With r²SCAN+rVV10, we obtain for an M-phase (P21/c) HfO2 (-111) film with 6 layers of metal ions and vacuum on both sides (bare, doped with 2 Al for Hf and 1 O vacancy per 44 Å² cell, dopants in the middle layers) (remark: not checked against measurements) a mean effective coordination number of Al of 4.7, a mean bond length of Al of 1.863 Å, a mean Bader charge of Al of 2.50 e, a shortest distance from Al to Al of 3.29 Å, a shortest distance from Al to O vacancy of 2.17 Å and a mean change in the bond vectors far from the dopants of 0.07 Å.